{"compound": "RbNaNb2O6", "space_group": "P4mm, no. 99", "method": "r²SCAN", "volumetric mass density [g cm⁻³]": 4.52, "E_hull (compound itself excluded from the hull) [meV per atom]": 29, "cohesive energy [eV atom⁻¹]": 5.88}